First-principles data

Compound & Space group & Case & Theory & Result \\
\hline
Co$_{x}$Ga$_{1-x}$Pt$_{3}$ (x = 0.5) & Pm-3m, cubic & configurationally random alloy & r²SCAN & mean nearest-neighbour Co–Pt distance 2.74 Å; mean nearest-neighbour Ga–Pt distance 2.76 Å \\
At$_{2}$Gd$_{2}$Pb & P-3m1, trigonal & - & r²SCAN+rVV10 & Gd spin moment magnitude (with SOC) 7.08 Bohr magnetons \\